Computed values

ωB97M-V//r²SCAN+rVV10 run on bare zinc-blende ZnS(110), etch step *Zn + *SH + HBr(g) → *Zn-Br + H2S(g) (HBr turning SH into H2S; once the site has reacted with 1 HBr), 1.22 nm² cell (remark: not checked against measurements) finished: adsorption energy before reaction (negative if bound) = -0.45 eV, ΔE (separated reactants → separated products) = -0.30 eV, energy of reaction from the isolated reactants to the adsorbed products, without desorption = -1.26 eV, desorption energy (E_des) of the gas-phase product = 0.96 eV
r²SCAN with half a core hole run on amorphous In-Ga oxide (In:Ga = 1:2), O atom (neighbours Ga at 1.80 Å (which has 4 O), Ga at 1.92 Å (4 O), In at 2.22 Å (6 O); 3.12 Å from the defect) at an O vacancy (charge 0; the missing O was bonded to 3 Ga; nearest metals Ga at 1.5 Å, Ga at 1.6 Å, Ga at 2.6 Å, In at 3.1 Å and Ga at 3.4 Å), 1 eV broadening, energy scale calibrated to ZnO's measured peak (remark: not checked against measurements; a learned potential made the glass) finished: oxygen K-edge photoabsorption cross section at peak 1 of 3 = 1.22 Mb, oxygen K-edge photoabsorption cross section at peak 2 of 3 = 1.15 Mb, peak absorption cross section σ_peak at the oxygen K edge (3rd peak out of 3) = 0.50 Mb
r²SCAN+rVV10 run on α-AlF3(11-20) slab, ligand transfer F* + Hhfac → hfac* + HF, which hands hfac to a top Al atom (originally bonded to 5 F), periodic surface cell, 1.39 nm² in area (remark: not checked against measurements) finished: adsorption energy before reaction (negative if bound) = -1.89 eV, ΔE (separated reactants → separated products) = -1.33 eV, energy of reaction from the isolated reactants to the adsorbed products, without desorption = -0.95 eV
RPBE on r²SCAN geometries run on tetragonal Al3Nb [I4/mmm], vacancy-mediated migration of iron, replacing aluminum, with an aluminum-site vacancy as its partner (remark: not checked against measurements; activation energies built on it missed their lab check) finished: in-plane migration barrier, (001) plane = 1.09 eV, upper-bound activation energy for migration in three dimensions = 1.21 eV, E_saddle,max (solute hops) − E_min (solute–vacancy pair) = 1.09 eV
r2SCAN run on a-GaZnO (Ga:Zn = 1:1), Zn atom (bonded to 4 O; 3.60 Å from the defect) at an O vacancy (charge 0; the missing O was bonded to 2 Ga and 1 Zn; nearest metals Ga at 1.5 Å, Ga at 1.7 Å, Ga at 3.5 Å, Ga at 3.6 Å and Zn at 3.6 Å) (remark: not checked against measurements; a learned potential made the glass; includes a lasting rearrangement of the glass; with the core hole its sign may differ) finished: Zn 1s XPS binding energy shift (initial-state approximation) referenced to the mean of all Zn sites in the defect-free film = -0.05 eV, initial-state zinc 1s core-electron binding energy minus that of the same atom without the defect = 0.10 eV
r²SCAN+rVV10 run on β-ZrF4(100) with one added ZrF4 unit, reaction Zr* + 4 F* + 4 H2O(g) → Zr(OH)4(g) + 4 HF(g) at the added Zr atom (originally bonded to 6 F), 1.54 nm² cell (remark: this method missed its lab check on which materials etch) finished: overall reaction energy per atom removed = 4.42 eV
PBE0-D3(BJ) on r²SCAN+rVV10 geometries run on a-GeO2, reaction Ge-O + NH3 → Ge-NH2 + H-O of one molecule with one Ge-O bond, 3-bond average, typical sites (remark: barely checked against measurements; a learned potential made the glass; probably about 0.2 eV too low, to judge by coupled cluster on molecules; at some sites the attacked bond doesn't fully break; a higher saddle may lie on the way; includes the molecule's move from another atom, where it may react more easily; at some sites a higher saddle may lie on the way) finished: activation barrier ΔE‡ referenced to the molecule's most stable precursor state at the bond = 2.04 eV
r²SCAN+rVV10 run on V-substituted TiO2 (rutile phase, 4 V replacing Ti, 1 Ti vacancy, 12 f.u. cell), space group P1, fully optimized lattice, most stable atomic arrangement found (remark: not checked against measurements; another form of the cell is lower in this method) finished: average Ti–ligand bond length = 1.940 Å, shortest Ti–ligand distance = 1.779 Å, effective number of nearest neighbors around Ti = 5.7, max. Ti displacement from ideal site = 0.22 Å, average V–ligand bond length = 1.771 Å, shortest V–ligand distance = 1.622 Å
HSE06 on r²SCAN geometries run on amorphous In-Ga-Zn oxide (In:Ga:Zn = 3:1:1), O atom (bonded to 2 In and 1 Zn; 2.61 Å from the defect) at an O vacancy holding two H (charge 0; as two H on metals; the missing O was bonded to 2 In and 1 Ga; nearest metals In at 1.8 Å, Ga at 2.0 Å, In at 2.9 Å, Zn at 3.1 Å and In at 3.3 Å) (remark: such values missed their lab check; a learned potential made the glass; includes a lasting rearrangement of the glass) finished: ¹⁷O C_Q = 3.59 MHz
r2SCAN run on amorphous In-Ga-Zn oxide (In:Ga:Zn = 3:2:1), O atom (bonded to 2 In, 1 Ga and 1 Zn; to 1 In, 1 Ga and 1 Zn without the defect; 3.34 Å from the defect) at an O vacancy (charge +2; the missing O was bonded to 1 In and 2 Ga; nearest metals Ga at 1.7 Å, In at 2.4 Å, Ga at 2.9 Å, Ga at 3.0 Å and In at 3.4 Å) (remark: such values missed their lab check; a learned potential made the glass; includes a lasting rearrangement of the glass) finished: ¹⁷O C_Q = 2.59 MHz, EFG asymmetry parameter η = 0.48
r2SCAN run on a-InGaO (In:Ga = 2:1), O atom (of a hydroxyl; neighbours In at 2.15 Å (which has 5 O), In at 2.38 Å (4 O); H at 0.968 Å; 0.97 Å from the defect) at interstitial H (charge -1; as a hydroxyl; nearest metals In at 2.8 Å, In at 2.8 Å, In at 3.0 Å, In at 3.0 Å and In at 3.2 Å) (remark: such values missed their lab check; a learned potential made the glass; metals trap two of the electrons, and in HSE06 such forms are almost never as stable as charge +1; includes a lasting rearrangement of the glass) finished: ¹⁷O C_Q = -6.45 MHz, EFG asymmetry parameter η = 0.47
rev-vdW-DF2//r²SCAN+rVV10 run on BCl3 on clean 4H-SiC(11-20), molecular adsorption, coverage 0.93 nm⁻² (remark: the same calculation in r2SCAN+rVV10 missed its lab check; at best metastable, as a reacted form is lower in r2SCAN+rVV10) finished: adsorption energy E_ads (negative = exothermic) = -3.04 eV